Calculated properties

PdTe$_{2}$, two-dimensional crystal, +1% biaxial strain in its plane by r2SCAN meta-GGA → ionisation energy 5.4 eV
Cr$_{2}$I$_{2}$ClBr$_{3}$, two-dimensional crystal, -0.5% biaxial strain in its plane by SCAN (remark: doubtful) → ionisation energy 6.8 eV
TiSnF$_{8}$, two-dimensional crystal by GGA-PBEsol → ionisation energy 10.4 eV
PtO$_{2}$, two-dimensional crystal, -1.6% biaxial strain in its plane by GGA-PBEsol → ionisation energy 7.0 eV
VSSe, two-dimensional crystal by GGA-PBE → ionisation energy 5.7 eV
Bi$_{2}$S$_{3}$, two-dimensional crystal, -2% biaxial strain in its plane by GGA-PBEsol → ionisation energy 5.8 eV
ordered W$_{0.5}$Mo$_{0.5}$O$_{3}$, two-dimensional crystal by DFT-LDA (remark: doubtful) → ionisation energy 9.0 eV
SnSSe, two-dimensional crystal by DFT-LDA (remark: doubtful) → ionisation energy 6.5 eV
ScSbI$_{6}$, two-dimensional crystal by GGA-PBEsol → ionisation energy 6.1 eV
ordered Sn$_{0.5}$Ge$_{0.5}$Te, two-dimensional crystal by rev-vdW-DF2 → ionisation energy 4.7 eV
Al$_{6}$Se$_{5}$S, two-dimensional crystal, +1% biaxial strain in its plane by HSEsol → ionisation energy 6.5 eV
BiSbS$_{3}$, two-dimensional crystal by DFT-LDA (remark: doubtful) → ionisation energy 6.2 eV
ordered CdSe$_{0.5}$S$_{0.5}$, two-dimensional crystal by DFT-LDA → ionisation energy 5.2 eV
CaH$_{4}$ZnO$_{4}$, two-dimensional crystal by WC → ionisation energy 4.4 eV
aluminum trichloride, sheet by r2SCAN meta-GGA → ionisation energy 8.3 eV
ZrSeTe, sheet by DFT-LDA → ionisation energy 6.1 eV